Simulation summary

amorphous In-Ga oxide (In:Ga = 1:5), Ga atom (neighbours O at 1.83, 1.86 and 1.87 Å; H at 1.58 Å; nearest metal Ga at 2.93 Å; 1.58 Å from the defect) at an O vacancy holding two H (charge 0; as two H on metals; the missing O was bonded to 3 Ga; nearest metals Ga at 1.9 Å, Ga at 2.0 Å, Ga at 2.1 Å, Ga at 3.7 Å and Ga at 3.9 Å) by HSE06 on r²SCAN geometries (remark: such values missed their lab check; a learned potential made the glass) → NQCC C_Q for Ga-71 -19.9 MHz, electric-field-gradient (EFG) asymmetry η 0.17
GaAs (111)B (clean, 2x2 reconstruction), neutral Ge atom on Ga's site, 1.66 nm² cell by rev-vdW-DF2//r²SCAN+rVV10 (remark: r2SCAN+rVV10 missed its lab check; a structure isn't fully relaxed; includes a rearrangement of the surface) → ΔE_seg (L6 → L4), <0 favourable -0.12 eV
diamond cubic Si in Fd-3m, Au on Si's site next to Se on Si's site, net spin 1 μB at charge 0 and 0 μB at charge -1 by HISS (remark: such barriers missed their lab check, and real ones can be far lower) → classical electron capture barrier at charge 0 from the configuration coordinate diagram 0.02 eV, E_b (Marcus), electron capture, q = 0 0.01 eV, non-radiative hole-capture barrier by Marcus theory, starting from charge state -1 1.72 eV
gas-phase insertion Mo((CH3)3CN)2Cl2 + SiH2 → Mo((CH3)3CN)2(SiH2Cl)Cl by ωB97X-D3(BJ) → net atomic charge of Mo in the product from Hirshfeld population analysis 0.59 e, net atomic charge of Si in the product from Hirshfeld population analysis 0.17 e
ordered inverse spinel Zn₂SnO₄ in P4₁22, Sr substituting for Zn (Sr_Zn), on the 4c site with 4 O neighbours at a mean 1.99 Å by DD-RSH-CAM → zero-phonon transition energy for electron capture by the q = +1 defect 3.82 eV, relaxation energy for electron capture in charge state +1 1.07 eV, mean phonon energy E_ph for capture of an electron by the +1 charge state 57 meV, S (Huang–Rhys, lower bound) for e⁻ capture at q = +1 18.7, classical barrier for electron capture by multiphonon emission at a center of charge +1 1.77 eV, vertical emission energy for radiative electron capture by the +1 state 2.75 eV
baddeleyite (ZrO₂), Sr substituting for Zr neighboring Cl substituting for O (Sr_Zr–Cl_O), in its lowest form at each charge by r2SCAN meta-GGA (remark: not checked against measurements) → relaxation volume for q = -1, E_F at the VBM 15.2 Å³, trace of the relaxation volume tensor for q = -1, E_F at the CBM 15.1 Å³, slope of defect formation energy vs. (001) biaxial tensile strain, charge state -1, Fermi level at VBM -482 meV/%, dE^f/dε under [100] uniaxial tension, charge state -1, E_F = E_V -108 meV/%
activated complex through which WO₂Cl₂ and In(CH₃)₃ exchange ligands in the gas phase to form WO₂(CH₃)Cl and In(CH₃)₂Cl, singlet path by ωB97X-D3(BJ) → In-Cl distance (forming bond) 3.92 Å, BO_Mayer(In–Cl) of the forming bond 0.00
cubic BN, N vacancy defect neighboring C substituting for N (Vac_N–C_N), charge -1, spin 1/2, about Cs symmetry, nucleus: B with 3 N at 1.53 to 1.60 Å, with the most spin by r²SCAN on HSE06 geometries → integrated spin magnetization in the atom's Voronoi volume 0.308 electrons
Ge(111), with one H on each top Ge atom, etch step I(g) → I (on its neighbour Ge), with the surface's Ge-Ge (the named bond) parted, which frees GeI3 (the first reaction of I• near the Ge-Ge back bond of (*Ge)GeI3), 1.25 nm² cell by r²SCAN+rVV10 (remark: not checked against measurements; without the halogen atom's spin-orbit coupling) → binding energy of the reactant on the surface before reaction (negative if bound) -0.57 eV, reaction energy ΔE_r from the isolated reactants to the product -1.15 eV
the reaction CHOH* → HCO* + H* on Al-terminated Ni2Al3(10-11) by harmonic transition-state theory on r²SCAN+rVV10//rev-vdW-DF2 (remark: the same calculation in rev-vdW-DF2 missed its lab check on barriers) → base-10 logarithm of the forward reaction rate constant in s⁻¹ at 200 °C 7.0, base-10 logarithm of the forward reaction rate constant in s⁻¹ at 300 °C 8.0, base-10 logarithm of the forward reaction rate constant in s⁻¹ at 400 °C 8.7, 300 °C reverse rate constant per site at unit coverages, log10(k/s⁻¹) -8.0
the gas-phase protolysis RhClI2 + HI → RhI3 + HCl by ωB97X-D3(BJ) (remark: a ground state's spin is unsure) → entropy change from separated reactants to the transition state on the singlet potential energy surface at 298 K and 1 bar -153.6 J/(mol K), zero-point vibrational energy contribution to the enthalpy of activation from separated reactants along the singlet path 1.3 kJ/mol
rutile TiO₂, Ir substituting for Ti (Ir_Ti), net spin 2 μB at charge +1 and 1 μB at charge 0 by DD-r²SCAN (remark: depends on the cell's size; such values missed their lab check) → 0 K emission peak width (FWHM) for capture of a CBM electron by the +1 charge state 0.44 eV
In-Zn-O in the amorphous phase (In:Zn at. ratio 5:1), O atom (bonded to 3 In; to 4 In without the defect; 2.94 Å from the defect) at an O vacancy with one H 3.4 Å away (charge -1; as H on metal; the missing O was bonded to 3 In and 1 Zn; the metals nearest to the vacant site are In at 1.7 Å, In at 2.0 Å, In at 2.4 Å, In at 2.5 Å and Zn at 3.7 Å) by r2SCAN meta-GGA (remark: not checked against measurements; a learned potential made the glass; the structure isn't a minimum in HSE06; it may ionize in a larger cell; metals trap two of the electrons, and in HSE06 such forms are almost never as stable as charge +1; without the cell's charged background, about 0.2 eV higher per unit of positive charge; with the core hole its sign may differ) → O 1s BE shift (initial state only) vs. mean O BE of the defect-free film -0.51 eV, initial-state chemical shift of the O 1s XPS binding energy from the same atom's defect-free value -0.36 eV
gas-phase proton-transfer reaction W(CH₃O)Cl₅ + CH₃OH → W(CH₃O)₂Cl₄ + HCl by transition-state theory with Eckart tunneling on r²SCAN-D4//ωB97X-D3(BJ) (ωB97X-V for some structures) (remark: the same calculation in ωB97M-V missed its lab check on rates; part of the path wasn't followed, so the barrier may be higher) → log₁₀[k_∞(100 °C)/(cm³ molec⁻¹ s⁻¹)] -23.3, log₁₀[k_∞(200 °C)/(cm³ molec⁻¹ s⁻¹)] -21.6, log₁₀[k_∞(300 °C)/(cm³ molec⁻¹ s⁻¹)] -20.4, log₁₀[k_∞(400 °C)/(cm³ molec⁻¹ s⁻¹)] -19.6
OH-covered β-Ga₂O₃(010) (terminal hydroxyl density 5.8 nm⁻², bridging hydroxyl density 5.8 nm⁻²), surface O atom (bonded to H and Ga, and to Zr of the adsorbate; 0.3 Å below the adsorbate-free surface's top heavy atom) beside the adsorbed product of the step O-H* + Zr(NMe2)4 → O-Zr(NMe2)3* + HNMe2, coverage 0.73 per nm² by r²SCAN on r²SCAN+rVV10 geometries (remark: the product may have lower forms) → Bader charge on O in the ground state -1.31 e, O Bader charge (core-hole state, incl. hole charge) -0.81 e
clean Ru(0001), band of the skeletal bend at C bonded to Ni and O (mixed with the skeletal bend at Ni bonded to three C and three Ru; 2 modes per cell) at the reacting site after the step Ni(CO)4 → Ni(CO)3* + CO*, 1.0 nm² cell by GGA-PBEsol (remark: not checked against measurements; the product may have lower forms) → infrared band strength per cell for out-of-plane polarisation 0.1 km/mol
corundum (Al₂O₃), Al vacancy defect neighboring Mg substituting for Al (Vac_Al–Mg_Al), in its lowest form at each charge by r2SCAN meta-GGA (remark: the pair may not be bound; not checked against measurements) → relaxation volume for q = -3, E_F at the VBM 10.8 Å³, trace of the relaxation volume tensor for q = -3, E_F at the CBM -13.0 Å³
In-Ga-Zn oxide (amorphous, 2:1:3 metal atomic ratio), Zn atom (bonded to 4 O; 2.81 Å from the defect) at interstitial H (charge +1; as a hydroxyl; nearest metals In at 2.4 Å, Zn at 2.4 Å, Zn at 2.5 Å, Zn at 2.6 Å and Zn at 2.7 Å) by r2SCAN meta-GGA (remark: such values missed their lab check; a learned potential made the glass) → ⁶⁷Zn quadrupolar coupling constant C_Q 23.1 MHz, electric-field-gradient (EFG) asymmetry η 0.46
In-Ga-O in the amorphous phase (In:Ga at. ratio 3:1), O atom (neighbours In at 2.12 Å (which has 5 O), In at 2.22 Å (6 O), In at 2.26 Å (6 O), In at 2.26 Å (6 O); 2.33 Å from the defect) at an O vacancy (charge +2; the missing O was bonded to 2 In and 1 Ga; nearest metals Ga at 2.3 Å, In at 2.5 Å, In at 2.5 Å, Ga at 2.6 Å and In at 2.9 Å) by LAK on r²SCAN geometries (remark: such values missed their lab check; a learned potential made the glass) → NQCC C_Q for ¹⁷O -1.27 MHz, electric-field-gradient (EFG) asymmetry η 0.69
Ga-Zn-O in the amorphous phase (Ga:Zn at. ratio 1:5), O atom (bonded to 1 Ga and 2 Zn; to 1 Ga and 3 Zn without the defect; 3.67 Å from the defect) at interstitial H (charge +1; as a hydroxyl; nearest metals Zn at 2.4 Å, Zn at 2.4 Å, Zn at 2.5 Å, Zn at 2.6 Å and Zn at 2.8 Å) by LAK on r²SCAN geometries (remark: such values missed their lab check; a learned potential made the glass; includes a lasting rearrangement of the glass; the sign means little, as η is near 1) → NQCC C_Q for ¹⁷O -3.82 MHz
amorphous In-Ga-Zn oxide (In:Ga:Zn = 1:2:1), Zn atom (bonded to 4 O; 3.47 Å from the defect) at interstitial H (charge -1; as a hydroxyl; nearest metals Ga at 2.5 Å, Ga at 2.5 Å, Ga at 2.8 Å, In at 2.8 Å and In at 3.0 Å) by LAK on r²SCAN geometries (remark: such values missed their lab check; a learned potential made the glass; it may ionize in a larger cell; metals trap two of the electrons, and in HSE06 such forms are almost never as stable as charge +1; includes a lasting rearrangement of the glass; the sign means little, as η is near 1) → ⁶⁷Zn quadrupolar coupling constant C_Q 27.8 MHz
4H-SiC(0001), with one OH on each top Si atom, reaction O-H* + ZnEt2 → O-ZnEt* + C2H6 (first ligand exchange), 0.98 nm² cell by transition-state theory on HSE06-D3(BJ)//r²SCAN+rVV10 with a CCSD(T) cluster correction (remark: r2SCAN+rVV10 missed its lab check on barriers; on the hexagonally stacked one of this polytype's two terraces) → common logarithm of the rate coefficient in s⁻¹ for reaction from the adsorbed state at T = 100 °C 5.6, common logarithm of the rate coefficient in s⁻¹ for reaction from the adsorbed state at T = 200 °C 7.0, common logarithm of the rate coefficient in s⁻¹ for reaction from the adsorbed state at T = 300 °C 7.9, common logarithm of the rate coefficient in s⁻¹ for reaction from the adsorbed state at T = 400 °C 8.5
non-crystalline Sc₂O₃, one He atom, at one cell's bottleneck, in a ring of 3 Sc and 3 O atoms, centred 1.82 Å from the nearest atom of the undisturbed glass, closest contact He to Sc 1.92 Å by PBE0-D3(BJ) on r²SCAN+rVV10 geometries (remark: not checked against measurements; a learned potential made the glass) → energy barrier for permeation from the gas phase to the highest saddle point on the most favourable path through the glass 1.68 eV, diffusion activation energy E_D (maximum along the most favourable pathway through the glass, measured from the most stable site) 1.45 eV
AlCpCl2 adsorbed on Al/Cu-terminated θ-CuAl2(101) by rev-vdW-DF2 (remark: this method missed its lab check) → ΔE_ads (negative for stable adsorption) -1.67 eV, energy of formation from Al(s), CH₄(g), HCl(g) and H₂(g) 1.99 eV
ordered GeSe₀.₂₅S₀.₇₅ in P1̄, Ga substituting for Ge (Ga_Ge), an ordered alloy, on the 2i site with 3 S neighbours at a mean 2.44 Å by DD-RSH-CAM (remark: this method missed its lab check) → q_max (stable charge states) 1 e, lowest stable charge state -1 e
wurtzite GaN in P6₃mc, Zn substituting for Ga neighboring As substituting for N (Zn_Ga–As_N), in its lowest form at each charge by HSE06 hybrid DFT (remark: not checked against measurements) → formation energy relative to the unstrained crystal at -1.5% hydrostatic volume strain, defect charge 0 324 meV, formation energy relative to the unstrained crystal at +1.5% hydrostatic volume strain, defect charge 0 -317 meV, ΔE_form (-2% biaxial strain, (001) plane, q = 0) 555 meV, ΔE_form (+2% biaxial strain, (001) plane, q = 0) -582 meV, E_form(ε = -1%) − E_form(ε = 0), uniaxial σ ∥ [100], q = 0, lowest-energy orientation 69 meV, E_form(ε = +1%) − E_form(ε = 0), uniaxial σ ∥ [100], q = 0, lowest-energy orientation -138 meV
tin in place of an tantalum atom in amorphous Ta₄N, mean over sites by RPBE on r²SCAN geometries (remark: not checked against measurements; a learned potential made the glass; other atoms move most in some hops; some hops don't start from their lowest state; some hops differ from the host atom's; only 2 sites gave a value; sites were chosen for an easy hop of the host's atom) → vacancy-hop activation energy relative to Ta self-diffusion (migration barrier difference minus binding energy) -0.31 eV
interstitial O near the interface of amorphous SiO2 on amorphous InGaZnO4, 1.8 Å into the amorphous InGaZnO4 from interface 1, bonded to 1 In + 1 Si + 1 Zn at charge +2, bonded to 1 In + 1 Si + 1 Zn at charge -2 by HSE06 hybrid DFT (remark: one site in one model; the defect moves or rebonds away from this site; not converged with the cell's size; its depth differs with its charge; this method missed its lab check) → trap energy E_T − E_V for the +2/+1 transition, with respect to the a-InGaZnO₄ valence band 0.97 eV, conduction band minimum of amorphous InGaZnO₄ minus the (+2/+1) charge transition level 1.65 eV, trap energy E_T − E_V for the +2/+1 transition, with respect to the a-SiO₂ valence band 1.37 eV, conduction band minimum of amorphous SiO₂ minus the (+2/+1) charge transition level 6.10 eV
α-quartz GeO₂, F substituting for O neighboring Al substituting for Ge (F_O–Al_Ge), in its lowest form at each charge by HSE06 hybrid DFT (remark: not checked against measurements) → relaxation volume for q = +1, E_F at the VBM 1.7 Å³, trace of the relaxation volume tensor for q = +1, E_F at the CBM 10.7 Å³
non-polar orthorhombic (Pbcn) HfO2 with Y on 6.25% of the cation sites and Mo on 3.12% of the cation sites, stress-free, one quasi-random Hf29Y2MoO64 cell by r²SCAN+rVV10 → Bader charge of Y (average) 2.26 e, Bader charge of Hf (average) 2.73 e, Bader charge of Mo (average) 2.90 e, Bader charge of O (average) -1.35 e
In-Ga-Zn oxide (amorphous, 1:3:2 metal atomic ratio), Zn atom (with a share of the trapped electrons; neighbours O at 1.94 and 1.98 Å; nearest metal Zn at 2.43 Å; 3.74 Å from the defect) at an O vacancy holding one H (charge -1; as H on metal; the missing O was bonded to 2 Ga and 2 Zn; nearest metals Ga at 1.8 Å, Zn at 2.2 Å, Ga at 2.4 Å, Zn at 3.3 Å and Ga at 3.6 Å) by r2SCAN meta-GGA (remark: such values missed their lab check; a learned potential made the glass; metals trap two of the electrons, and in HSE06 such forms are almost never as stable as charge +1) → ⁶⁷Zn quadrupolar coupling constant C_Q 43.8 MHz, electric-field-gradient (EFG) asymmetry η 0.27
HfN in Fm3̄m, Mgᵢ migration by r2SCAN meta-GGA → QTAIM (Bader) net atomic charge of Mg at the saddle point 1.57 e, m_Mg at the TS 0 μ_B, saddle-point relaxation volume 20.9 Å³, nearest magnesium-nitrogen distance at the transition state 1.86 Å, nearest magnesium-hafnium distance at the transition state 2.24 Å